Simulation summary

Sr3Ca4Zn in P4/mmm, neutral Ca-on-Sr antisite (site 2 of 2), 32-atom cell; r²SCAN; density of states within about 0.4 eV of the Fermi level 1.089 states/eV per atom